Br bound to the N vacancy in titanium nitride Ti2N in P4_2/mnm (Br neighboring 6 Ti, incl. N vacancy formation, μ_Br from Br2(g), μ_N from pure N) was studied in r2SCAN (remark: not checked against measurements), where its solution energy E_sol excluding zero-point energy equals 6.53 eV and its ZPE-corrected solution energy equals 6.57 eV.
Within r²SCAN+rVV10, polar orthorhombic (Pca21) HfO2 with La on 6.25% of the cation sites and P on 6.25% of the cation sites (stress-free, one quasi-random Hf28La2P2O64 cell, uniform polarization reversal through the tetragonal structure) (remark: the polar phase is strongly distorted; the tetragonal structure is no minimum here, so the path may pass by others) is found to have a mean anion shift relative to the cation sublattice of 0.401 Å and an effective charge per anion over the polarisation reversal path of -1.92 e.
H interstitial near SiO2 on both polar faces of Al0.25Ga0.75N (N-face (000-1) Al0.25Ga0.75N against a-SiO2, interface 2, 3.6 Å into the amorphous side, neighbours 1 O (charge +1) or 1 Ga (charge -1)) was studied in HSE06 (remark: one site in one model; includes a wider rearrangement of the stack; this method missed its lab check; includes rebonding), where its configuration-coordinate difference ΔQ between the +1 and -1 charge states equals 15.4 amu^½ Å.
A Sc-for-Zr substitution (Sc_{Zr}) in monoclinic ZrO2 in P2_1/c (charge 0, spin 1/2, about C1 symmetry, nucleus: Zr with 7 O at 2.05 to 2.26 Å, 2.26 Å from the atom with the most spin) was studied in HSE06 (remark: a lower, rearranged state exists), where its ⁹¹Zr quadrupole coupling constant C_Q equals -29.8 MHz, its quadrupolar asymmetry parameter η_Q equals 0.61, its N↑ − N↓ in the atom's Voronoi cell equals -0.013 electrons, its site-projected net spin of s character (PAW sphere) equals -0.002 electrons, its site-projected net spin of p character (PAW sphere) equals -0.001 electrons and its d-orbital spin population in the atom's PAW sphere equals -0.009 electrons.